Computed values

When Sc4NbCo5 (P4/mmm, #123) is calculated with PBEsol, the transverse sound velocity vt of the polycrystalline aggregate is 2.982 km/s and the elastic-constant Debye temperature TD is 406.7 K.